First-principles data

hexagonal strontium nickel copper silicide (SrNiCuSi) (P-6m2, No. 187), Au<sub>Cu</sub> center, 1 in 8 by SG4 (remark: doubtful: it includes the strain energy of another functional's geometry) => substitutional energy -0.20 eV
MgCdS2 (Pmc21), (010) surface, 14.1 Å film by BEEF-vdW => calculated band-gap energy 2.37 eV
MgPd9Zn2 (P4/mmm), Hg substituting for Zn, 1 in 8 by PBEsol => N(E) within ~0.4 eV of E<sub>F</sub> 0.861 states/eV per atom
monoclinic KCNSe (P2<sub>1</sub>/c, No. 14), (010) surface plane, 7.5 Å film by PBEsol => IP 5.47 eV
trigonal CrCdO<sub>6</sub>I (P312, No. 149), (11-20) surface plane, 10.2 Å film by PET-OMat-S (machine-learned potential) (remark: not the ground state) => surface energy per unit area 0.82 J/m²
trigonal W<sub>2</sub>V<sub>2</sub>S<sub>5</sub>Te<sub>3</sub> (P3m1, No. 156) by HSE06+D3(BJ) => N(E) within ~0.4 eV of E<sub>F</sub> 0.117 states/eV per atom, degree of spin polarisation around E<sub>F</sub> 13.17 %, maximum spin magnetic moment on a single atom 1.176 Bohr magnetons
rhombohedral Y<sub>8</sub>As<sub>3</sub>Te<sub>4</sub>S (R-3m, No. 166), Cl<sub>Te</sub> center (site 2 of 2), 12.5% Cl by PBEsol => N(E) within ~0.4 eV of E<sub>F</sub> 0.389 states/eV per atom
tetragonal cadmium mercury zinc sulfide (Cd<sub>2</sub>HgZnS<sub>4</sub>) (I-4, No. 82), Zn<sub>Hg</sub> (q = 0) center, 32-atom cell, from the pure elements by PET-OMat-S (machine-learned potential) => energy of formation -1.28 eV
tetragonal Ir<sub>10</sub>NiPd intermetallic (I4/mmm, No. 139) by r2SCAN => volume 14.1 Å^3/atom
tetragonal barium silver oxide (Ba<sub>2</sub>AgO<sub>4</sub>) (I4/mmm, No. 139), (100) surface plane, 10.3 Å film by PBEsol => workfunction 4.41 eV
hexagonal AcAt<sub>3</sub> (P6<sub>3</sub>/m, No. 176) by r2SCAN+SOC => m<sub>e</sub>* 0.76 m0
tetragonal lead cadmium zinc selenide (PbCdZn<sub>2</sub>Se<sub>4</sub>) (I-4, No. 82), (100) surface plane, 12.2 Å film by HISS (remark: doubtful: the cells may differ in a second way, such as a distortion that only some of them made, so their differences needn't come from the stated change) => conduction band minimum below the vacuum level 4.20 eV
cubic iron silicide (Fe<sub>11</sub>Si<sub>5</sub>) (Pm-3m, No. 221), In<sub>Fe</sub> center (next to 3 Fe and 5 Si), 9.09% In by PBEsol+DMFT => largest local d moment surviving at long times in the paramagnet 2.361 Bohr magnetons, max. d-shell μ<sub>inst</sub> 2.606 Bohr magnetons
tetragonal lanthanum nitride (LaN<sub>2</sub>) (I4/mmm, No. 139) by r2SCAN => N(E) within ~0.4 eV of E<sub>F</sub> 0.569 states/eV per atom
Fr5Br2I3 (C2/m) by HSE12 => calculated minimum vertical band gap 4.779 eV
tetragonal Pb<sub>4</sub>GeTe<sub>5</sub> (I4, No. 79), (110) surface plane, 14.2 Å film by LDA => conduction band minimum below the vacuum level 3.73 eV